MoS<sub>2</sub>Se<sub>2</sub>Ti (#187) / LDA / DOS within ~0.2 eV of E<sub>F</sub>: 0.238 states/eV per atom
AgLiMn2O4 (Pmm2) / PBEsol / DOS within ~0.2 eV of E<sub>F</sub>: 0.376 states/eV per atom / DOS spin polarization near E<sub>F</sub>: 53.46 % / maximum site-projected spin moment: 3.781 μ_B
Cu<sub>3</sub>MgPdV<sub>3</sub> (#99), under biaxial strain of +2.4% in the (001) plane, other dimensions fixed / PBEsol (remark: doubtful: the average over energy may be far from the value at the Fermi level itself, and can even change the other way) / DOS within ~0.2 eV of E<sub>F</sub>: 0.606 states/eV per atom
BaCNa<sub>4</sub>S (#187) / PW91 / DOS within ~0.2 eV of E<sub>F</sub>: 0.307 states/eV per atom
S<sub>3</sub>SeVW (#156), +3% [11-20] uniaxial strain, lateral dimensions fixed / PBE+D3(BJ) / DOS within ~0.2 eV of E<sub>F</sub>: 0.241 states/eV per atom / DOS spin polarization near E<sub>F</sub>: -39.61 % / maximum site-projected spin moment: 0.679 μ_B / strain energy per atom: 9.492 meV atom⁻¹ / uniaxial stress (+ tensile, − compressive): 5.526 GPa
CsLuMn<sub>2</sub>O<sub>6</sub> (#187), pressurized to 3 GPa / PBE / DOS within ~0.2 eV of E<sub>F</sub>: 0.191 states/eV per atom / DOS spin polarization near E<sub>F</sub>: 24.29 % / maximum site-projected spin moment: 2.617 μ_B
CsOSeTi (#25) / LDA (remark: doubtful) / DOS within ~0.2 eV of E<sub>F</sub>: 0.693 states/eV per atom / DOS spin polarization near E<sub>F</sub>: 35.75 %
SnTiS2Se2 (P3m1), on the lattice of SnNbS2Se2 / TPSS / DOS within ~0.2 eV of E<sub>F</sub>: 0.472 states/eV per atom
Li<sub>2</sub>MgMnPd<sub>4</sub> (#166) / SCAN / DOS within ~0.2 eV of E<sub>F</sub>: 0.211 states/eV per atom / DOS spin polarization near E<sub>F</sub>: -0.71 % / maximum site-projected spin moment: 4.129 μ_B
Al<sub>4</sub>CoNi<sub>2</sub>Pt (#139), (001) plane strained biaxially by -0.5% / PBEsol / DOS within ~0.2 eV of E<sub>F</sub>: 0.527 states/eV per atom / DOS spin polarization near E<sub>F</sub>: -22.71 % / maximum site-projected spin moment: 0.734 μ_B
KLaSe<sub>6</sub>Ti<sub>2</sub> (#123) / r²SCAN / DOS within ~0.2 eV of E<sub>F</sub>: 0.246 states/eV per atom
Ga3AlPBi3 (Cm) / r²SCAN (remark: doubtful) / DOS within ~0.2 eV of E<sub>F</sub>: 0.053 states/eV per atom
fcc iridium (#225) / LDA / DOS within ~0.2 eV of E<sub>F</sub>: 0.943 states/eV per atom / mean carrier speed at the Fermi energy: 7.771 10⁵ m/s
Ni<sub>3</sub>PbS<sub>2</sub>Sn (#166), under biaxial strain of +3% in the (0001) plane, other dimensions fixed / r²SCAN / DOS within ~0.2 eV of E<sub>F</sub>: 0.485 states/eV per atom / strain energy per atom: 14.61 meV atom⁻¹ / average in-plane stress (tensile positive): 4.227 GPa
HgPbTe<sub>2</sub> (#166) / LAK / DOS within ~0.2 eV of E<sub>F</sub>: 0.311 states/eV per atom / mean carrier speed at the Fermi energy: 6.124 10⁵ m/s
C<sub>2</sub>HfTa (#123) / LDA / DOS within ~0.2 eV of E<sub>F</sub>: 0.265 states/eV per atom / mean carrier speed at the Fermi energy: 7.974 10⁵ m/s